{"formula": "α-quartz SiO2 (10-10) slab, vicinal silanol coverage 7.6 nm⁻²", "case": "etch step (*O)SiF3 + HF(g) → *OH + SiF4(g) (HF breaking the last Si-O back bond; once the site has reacted with 2 HF), 1.31 nm² surface cell", "xc": "rev-vdW-DF2//r²SCAN+rVV10", "remark": "not checked against measurements", "adsorption energy of the pre-reaction complex (negative if exothermic) [eV]": -0.57, "E(separated products) − E(separated reactants) [eV]": -0.30, "ΔE_rxn from isolated reactants to adsorbed products (before desorption) [eV]": -0.52, "desorption energy of the gas-phase product [eV]": 0.23}